Computed values

LAK on r2SCAN geometries run on low-density a-InGaZnO4 (ρ = 4.75 g/cm³), In atom (neighbours O at 2.01, 2.05, 2.06 and 2.06 Å; nearest metal Ga at 3.16 Å; 3.16 Å from the defect) at an O vacancy (charge +1; the missing O was bonded to 1 In and 1 Ga; nearest metals Ga at 1.9 Å, In at 1.9 Å, In at 3.2 Å, Zn at 3.5 Å and Zn at 3.9 Å) (remark: a learned potential made the glass; this form is never the stable one in HSE06) finished: atomic s spin population ρ_s in the PAW sphere = -0.001 electrons, spin-up minus spin-down p occupancy of the atom's PAW sphere = -0.001 electrons, net spin of d character in the atom's projector augmented-wave sphere = 0.000 electrons